First-principles data

- intermetallic La2IrCu3 (space group R-3m, No. 166): DFT-r2SCAN formation enthalpy -0.28 eV per atom
- calcium titanium tin oxide (CaTi2SnO6) (space group Amm2, No. 38), (011) surface: r²SCAN+rVV10 (remark: may be polar) surface formation energy 1.17 J/m^2
- Ruddlesden-Popper Ba2SnO4, gap: HSE06, wavelength: 470, thickness: 500: r²SCAN with independent particles and HSE06's gap, at 470 nm sub-direct-gap refractive index n(470 nm) 1.998, birefringence at 470 nm (if below the direct band gap) 0.042
- lanthanum indium antimonide (La4InSb2) (space group I-42d, No. 122), (211) surface: r²SCAN+rVV10 surface formation energy 1.02 J/m^2
- pyrite-type CdSe2 (space group Pa-3, No. 205): r²SCAN+rVV10 largest eigenvalue of κ_lat (r2SCAN, phonon BTE, T = 300 K) 1.70 W m-1 K-1
- Nd4SbTe3 (space group I4/mmm, No. 139): linear response in r²SCAN electron-phonon interaction constant λ 0.41
- titanium vanadium sulfide (TiVS3) (space group R-3, No. 148): DFT-r2SCAN largest atom-resolved magnetic moment 2.01 Bohr magnetons, magnetic polarization J 0.00 T, E(lowest non-FM order) − E(FM) -49 meV per magnetic atom
- Sn2P2Se6 (space group P2_1/c, No. 14): r²SCAN+rVV10 compression modulus 25 GPa
- intermetallic Sr6Mg23 (space group Fm-3m, No. 225): DFT-r2SCAN G 18 GPa, Young's modulus of elasticity 46 GPa
- (111) V4Si2C surface (space group Pbam, No. 55): DFT-r2SCAN surface formation energy 2.66 J/m^2
- sodium lithium uranium oxide (Na2LiUO4) (space group I4/mmm, No. 139): DFT-r2SCAN formation enthalpy -2.68 eV per atom
- tungsten germanide (W5Ge3) (space group I4/mcm, No. 140), (112) surface: DFT-r2SCAN surface formation energy 1.59 J/m^2
- Sc2Hf3N4 (space group C2/m): DFT-r2SCAN G 136 GPa, Young's modulus of elasticity 336 GPa
- Cu2ZnGeTe3S (space group Cm, No. 8): r²SCAN+rVV10 formation enthalpy -0.27 eV per atom
- thallium arsenide (Tl12As) (space group Im-3, No. 204): DFT-r2SCAN compression modulus 30 GPa
- intermetallic Lu5Pb3 (space group P6_3/mcm, No. 193): DFT-r2SCAN formation enthalpy -0.59 eV per atom
- Pd2Ag2Zn (space group I4/mmm): DFT-r2SCAN net magnetization 0.00 μ_B/atom
- perovskite DyGaO3: r²SCAN+rVV10 (remark: without LO-TO splitting) maximum zone-center phonon frequency (no LO-TO splitting) 681 cm^-1
- HfNbC2 (space group R-3m): the Boltzmann equation for a metal (on r²SCAN's electron-phonon coupling, with PBEsol's spin-orbit correction) electron mean free path λ (300 K) 5.1 nm, intrinsic (phonon-limited) resistivity ρ at 300 K 21.56 μΩ cm, r2SCAN square-wire resistivity ρ (w = 8 nm, T = 300 K, any SOC correction included) 34.6 μΩ cm, τ_Drude (300 K, r2SCAN, SOC-corrected where applicable) 6.7 fs, resistivity anisotropy ρ_max/ρ_min (r2SCAN, with any spin-orbit correction) 1.14, r2SCAN electron-phonon resistivity at 300 K in the lowest-resistivity direction, including any SOC correction 19.77 μΩ cm
- KVTeO6 (space group P-31c): DFT-r2SCAN (remark: without LO-TO splitting) maximum zone-center phonon frequency (no LO-TO splitting) 708 cm^-1
- Hf3NbC4 (space group Pm-3m): DFT-r2SCAN net magnetization 0.00 μ_B/atom
- garnet-type Sr3Tm2Ge3O12: DFT-r2SCAN mass per unit volume 6.07 g/cm^3, decomposition energy (negative if stable) -48 meV/atom
- platinum palladium silicide (Pt2PdSi) (space group C2/m, No. 12): DFT-r2SCAN compression modulus 201 GPa
- RbPbIO6 (space group P312, No. 149): r²SCAN with independent particles and HSE06's gap Abbe number Vd 23.7, difference in optical absorption threshold between polarizations 0.02 eV, ion-clamped dielectric constant within the independent-particle approximation (IPA) 3.19, maximum theoretical power conversion efficiency (PCE) of a solar absorber layer 500 nm thick 0.6 %, α(589 nm) 0.00 per μm